[HSE06] Pr2Ti2O7 (space group Fd-3m) (remark: 4f levels left out): calculated energy band gap = 4.49 eV
[r2SCAN] AgMn4Ti5 (space group P4/mmm): calculated energy band gap = 0.00 eV
[HSEsol] Sn8CuBa15Te24 (space group P1): calculated energy band gap = 0.29 eV
[HSE06] CdAg2O4 (space group I41/amd): calculated energy band gap = 1.98 eV